{"formula": "the gas-phase dissociation Ru(allyl)(CO)2⁺ → Ru(CO)2⁺ + allyl", "xc": "ωB97M-V//ωB97X-D3(BJ)", "remark": "not checked against measurements", "dissociation energy at 0 K [eV]": 3.21}
{"formula": "the gas-phase dissociation SiCl2(OMe)⁻ → SiCl2 + OCH3⁻", "xc": "ωB97M-V//ωB97X-D3(BJ)", "remark": "not checked against measurements", "dissociation energy at 0 K [eV]": 4.06}